In experiments on SnS2 (berndtite, P-3m1), the formation enthalpy is -40 kcal/mol. HSE06 hybrid DFT predicts that cubic tin(IV) sulfide (space group Fd-3m) has an energy of formation of -0.4 eV/atom.

r2SCAN meta-GGA predicts that CaCdF4 (space group I41/amd) has a shear modulus of 39 GPa and a Young's modulus of 103 GPa.

the Boltzmann equation for a metal (on r2SCAN's electron-phonon coupling, with PBEsol's spin-orbit correction) gives tetragonal Li5Pd4Pt (space group P4/m) a mean free path of electrons at 300 K in r2SCAN, with any correction for spin-orbit coupling of 21.5 nm, a phonon-limited resistivity at 300 K in r2SCAN, with any correction for spin-orbit coupling of 5.18 μΩ cm, a resistivity at 300 K of a square wire 8 nm wide in r2SCAN, with any correction for spin-orbit coupling of 10.5 μΩ cm, a Drude lifetime of the electrons at 300 K in r2SCAN, with any correction for spin-orbit coupling of 21.9 fs, a ratio of the highest to the lowest resistivity by direction in r2SCAN, with any correction for spin-orbit coupling of 1.14 and a phonon-limited resistivity at 300 K along the best direction in r2SCAN, with any correction for spin-orbit coupling of 4.77 μΩ cm.

r2SCAN+rVV10, for the best-conducting or the mean polarisation predicts that rhombohedral Th2CBr2 (space group R-3m) (remark: above a zero of ε1 at 0.25 eV that is too damped to count) has an energy of the lowest plasmon for the best-conducting or the mean polarisation of 11.09 eV.

HSE06 hybrid DFT gives trigonal GaSi2Se (space group P-3m1) a calculated least direct gap of 1.66 eV.

r2SCAN+rVV10 predicts that monoclinic As2Te2Se (space group P2_1/c) has a density of 5.52 g/cm³, an energy above competing phases of 6 meV/atom and a cohesive energy of 2.81 eV/atom.

HSE06 hybrid DFT gives trigonal Ge3SiH4 (space group P3m1) a calculated least direct gap of 2.10 eV.

Boltzmann equation in r2SCAN predicts that ZnGe5As2 (space group P-4m2) (temperature: 300) (remark: without scattering by electrons) has a mean lattice thermal conductivity in r2SCAN at 300 K of 27.5 W/(m K), a lattice thermal conductivity in its worst direction at 300 K by the Boltzmann equation in r2SCAN of 21.81 W/(m K) and a ratio of the best direction's lattice thermal conductivity to the worst's at 300 K by the Boltzmann equation in r2SCAN of 1.39.